Simulation summary

We ran r²SCAN+SOC on Fr₄AgBr₃ (Cmmm) and found that its CBM effective mass is 0.52 m₀. We ran DFT-PBEsol on MgSnBi₂ (I-42d) and found that its formation energy from the elements is 0.03 eV atom⁻¹. When FeSi-type PdAl is calculated with optB88-vdW, the V/N is 14.8 A^3/atom. When NbPdGe (I4mm) is calculated with DFT-PBEsol, the formation energy from the elements is -0.32 eV atom⁻¹. When TaPt (Cmcm) is calculated with r²SCAN+rVV10, the V/N is 16.5 A^3/atom. We ran rVV10 on Re2SSe3 (P-3m1) and found that its density of electronic states g(E) within roughly 0.4 eV on either side of the Fermi level is 0.698 states/eV per atom, its shear modulus (VRH average) is 21.84 GPa, its modulus of elasticity (Hill average) is 56.93 GPa, its second-order elastic constant C11 is 141.8 GPa, its second-order elastic constant C12 is 3.82 GPa and its second-order elastic constant C13 is 31.79 GPa. We ran HISS+SOC on ordered In₀.₅Ga₀.₂₅Al₀.₂₅As (I-4) and found that its computed bandgap energy is 1.55 eV. When Ba2MgS2I2 (I4/mmm) is calculated with DD-RSH-CAM+SOC, the computed bandgap energy is 3.97 eV.